- ReAl (P4/nmm): DFT-r2SCAN width of the hyperbolic range of photon energy 0.00 eV, chroma C* 4, lightness L* 75, redness a* 1, yellowness b* -4, share of sunlight that a flat surface absorbs 53 %
- orthorhombic Cu2SiS3 (Imm2): DFT-r2SCAN volume 17.4 Å³/atom
- orthorhombic SnBeN2 (Pna21): DFT-r2SCAN density 5.91 g/cm³, energy above competing phases 57 meV/atom, cohesive energy 4.62 eV/atom
- monoclinic MoTi3Y2O12 (P21/c): DFT-r2SCAN static dielectric constant 67.6
- orthorhombic Sm2BaO4 (Pnma), temperature: 300: Boltzmann equation in r²SCAN mean lattice thermal conductivity in r2SCAN at 300 K 3.91 W/(m K), lattice thermal conductivity in its worst direction at 300 K by the Boltzmann equation in r2SCAN 2.51 W/(m K), ratio of the best direction's lattice thermal conductivity to the worst's at 300 K by the Boltzmann equation in r2SCAN 2.46, mean width of the phonons, as a share of their frequency, in r2SCAN at 300 K 2.9 %, share of the lattice thermal conductivity that is tunnelling between modes at 300 K by the Boltzmann equation in r2SCAN 11 %
- hexagonal HfSrN2 (P63/mmc): r²SCAN, of the electrons alone, at long wavelengths birefringence 0.018, refractive index 2.876
- tetragonal NiLaN (P42/mmc): r²SCAN+rVV10 formation energy -0.99 eV/atom
- trigonal Bi3GaMgTe (P-3m1): rev-vdW-DF2 net magnetic moment 0.00 μB/atom
- gamma-TeO2 (P212121): DFT-r2SCAN density 5.57 g/cm³, energy above competing phases -64 meV/atom, cohesive energy 3.71 eV/atom; vs expt.: TeO2 (P41212): cohesive energy = 3.57 eV per atom (heats of formation); TeO2 (α (paratellurite), P41212): density = 6 g/cm³ (single crystal)
- monoclinic Cu2FeP2 (C2/m): DFT-r2SCAN spin polarisation of the current 0.0 %, lowest plasma frequency of any direction 3.40 eV, highest plasma frequency of any direction 4.06 eV, resistivity times mean free path 17.0 10⁻¹⁶ Ω m², resistivity times mean free path, along the best axis 15.3 10⁻¹⁶ Ω m², resistivity times mean free path, along the worst axis 21.6 10⁻¹⁶ Ω m²
- monoclinic Zn2S2O4 (P21): DFT-r2SCAN density-of-states mass of the electrons 0.40 mₑ, electron mass in the lightest direction 0.26 mₑ, electron mass in the heaviest direction 0.62 mₑ, electrons' distance to the next band at their edge 0.46 eV, density-of-states mass of the holes 3.85 mₑ, hole mass in the lightest direction 1.82 mₑ
- monoclinic MgB2O4 (C2/c), gap: HSE06, wavelength: 157, thickness: 500: an independent-particle absorption spectrum (r²SCAN, shifted to HSE06's gap) calculated height of the onset of absorption above the band gap 0.31 eV, refractive index at 157 nm 1.85, birefringence at 157 nm 0.036; vs expt.: MgB2O4 (phase not stated): refractive index = 1.605 (at 589 nm, least principal value)